At the r2SCAN+SOC level, tetragonal VWGeSi3 (110) [P4mm, tetragonal] (4.5 Å film) shows a density of states within about 0.2 eV of the Fermi level of 0.620 states/eV per atom.

According to PBEsol, trigonal Ni2AgIn2 (11-20) [P3m1, trigonal] (4.3 Å film) (remark: doubtful) has a density of states within about 0.2 eV of the Fermi level of 0.717 states/eV per atom.

At the PBEsol level, the (001) surface of Ag2Te2Se [C2/m] (17.1 Å film) shows a density of states within about 0.2 eV of the Fermi level of 0.663 states/eV per atom.

At the HISS level, XA-type Fe2CoSi shows a density of states within about 0.2 eV of the Fermi level of 0.762 states/eV per atom, a spin polarisation near the Fermi level of -67.39 % and a largest spin moment on one atom of 3.057 μB.